Computed values

At the DFT-PBEsol level, a neutral Mg-on-Ni antisite in Mg2Ni3Si (space group R-3m) (24-atom cell, from the pure elements) shows a formation energy of 1.72 eV.
According to r2SCAN-L, a neutral palladium interstitial (Pd(i)) in HgPd5Se (space group P4/mmm, no. 123) (28-atom cell, from the pure elements) (remark: doubtful: it includes the strain energy of another functional's geometry) has a formation energy of 1.53 eV.